Calculated properties

crystal; symmetry; method; ρ [g/cc]; average nearest-neighbor distance [angstrom]; cell length a [angstrom]; shortest Ru nearest-neighbor distance [angstrom]; measured
CsCl-type RuSi; Pm-3m, No. 221; r²SCAN; 8.645; 2.526; 2.916; 2.526; density = 8.5 g/cm³ (β, B2), a = 2.9 Å (α, CsCl type)